| Compound | Symmetry | System | Method | Result |
|---|---|---|---|---|
| GaSc<sub>3</sub>N<sub>4</sub> | Pmmm, #47 | (010) biaxial strain, ε = +0.8% | r²SCAN | longest center-to-vertex distance in the Sc coordination polyhedron 2.267 Å; out-of-plane strain ε<sub>⊥</sub> for the (010) orientation -0.542 % |
| Ta<sub>2</sub>ScLaO<sub>8</sub> | C2, #5 | (100) biaxial strain, ε = -2% | r²SCAN | longest center-to-vertex distance in the Sc coordination polyhedron 2.557 Å; out-of-plane strain ε<sub>⊥</sub> for the (100) orientation 1.612 % |
| gadolinium scandium oxide | Pnma, #62 | under uniaxial strain of +3% in the [100] direction | GGA-PBEsol | longest center-to-vertex distance in the Sc coordination polyhedron 2.134 Å; mean transverse normal strain -0.970 % |
| AlScN<sub>2</sub> | C2/m, #12 | under uniaxial strain of -1% in the [100] direction | r²SCAN | longest center-to-vertex distance in the Sc coordination polyhedron 2.273 Å; mean transverse normal strain 0.170 % |
| AlInSc<sub>2</sub>N<sub>4</sub> | C2/m, #12 | under uniaxial strain of -2.4% in the [100] direction | r²SCAN | longest center-to-vertex distance in the Sc coordination polyhedron 2.335 Å; mean transverse normal strain 0.481 % |
| wolframite-type scandium orthotantalate | - | under uniaxial strain of -2% in the [010] direction | r²SCAN | longest center-to-vertex distance in the Sc coordination polyhedron 2.163 Å; mean transverse normal strain 0.576 % |
| Rb2YScSe4 | P2/m | +2.4% uniaxial strain along [001] | r²SCAN | longest center-to-vertex distance in the Sc coordination polyhedron 2.783 Å; mean transverse normal strain -0.536 % |
| Sc<sub>2</sub>Se<sub>2</sub>Te | Immm, #71 | under 2 GPa | r²SCAN | longest center-to-vertex distance in the Sc coordination polyhedron 2.878 Å; change in cell volume -4.102 % |
| K3Sc3Se2STe3 | Cm | +1.6% uniaxial strain along [100] | r²SCAN | longest center-to-vertex distance in the Sc coordination polyhedron 2.979 Å; mean transverse normal strain -0.389 % |
| NiSc<sub>2</sub>As | Amm2, #38 | (001) biaxial strain, ε = -1% | r²SCAN | longest center-to-vertex distance in the Sc coordination polyhedron 2.949 Å; out-of-plane strain ε<sub>⊥</sub> for the (001) orientation 0.712 % |
| GaScN<sub>2</sub> | Cm, #8 | under uniaxial strain of -1% in the [010] direction | HSE | longest center-to-vertex distance in the Sc coordination polyhedron 2.183 Å; mean transverse normal strain 0.371 % |
| Sc<sub>3</sub>As<sub>2</sub>S | Immm, #71 | under 5 GPa | r²SCAN | longest center-to-vertex distance in the Sc coordination polyhedron 2.660 Å; change in cell volume -4.648 % |